First-principles data

PBEsol gives diffusion of the pair of substitutional Cl and a vacancy on Si sites along the (011) twin boundary in MnP-type NiSi (remark: not checked against measurements) a ΔE$_{m}$ ([100]) of 1.45 eV, a ΔE$_{m}$ ([01$\bar{1}$]) of 1.43 eV, a lowest-direction migration energy relative to bulk of -0.03 eV and a migration barrier in the easiest direction minus the bulk's, plus the segregation energy of -0.43 eV.
r²SCAN predicts that vacancy-assisted Rh migration in Ti$_{5}$Si$_{3}$ (P6$_{3}$/mcm) (on the Ti sublattice, in a pair with one Ti vacancy) (remark: not checked against measurements; activation energies built on it missed their lab check) has a migration barrier E$_{m}$ (∥ [001]) of 2.82 eV, an E$_{m}$ (3D), upper bound of 3.48 eV and an E$_{saddle}$,max (solute hops) − E$_{min}$ (solute–vacancy pair) of 2.82 eV.